hexagonal Ge2 In1 Ni3 in P6/mmm
functional: DFT (r2SCAN)
⟨ε_2^inter⟩ (λ = 800–2500 nm): 35.4
mean absorption cross section per unit volume of a small sphere in water at wavelengths from 700 to 1350 nm: 4.5 μm² per μm³
mean absorption cross section per unit volume of a small sphere in water at wavelengths from 400 to 700 nm: 21.6 μm² per μm³

rhombohedral Bi3 Lu1 O6 in R-3
functional: hybrid DFT (HSE06)
calculated E_gap: 3.7 eV